Computed values

amorphous InGaZnO4 with 6.9 OH per nm², band of the bend of OH bonded to Ga and In (the 2nd highest in wavenumber of 3 such; one mode per cell), 1.2 nm² cell by r2SCAN+rVV10 (remark: not checked against measurements; one small patch, and a learned potential made the glass) => out-of-plane IR intensity per cell 9.7 km/mol
NH₂-functionalized (101) face of α-cristobalite SiO₂ (4.9 groups/nm²), band of the umbrella of CH3 bonded to C (3 modes per cell) at the reacting site after the step N-H* + Hf(NEtMe)4 → N-Hf(NEtMe)3* + HNEtMe, 1.6 nm² surface cell by rev-vdW-DF2 (remark: not checked against measurements; one of several forms of this termination; the product may have lower forms) => out-of-plane IR intensity per cell 2.7 km/mol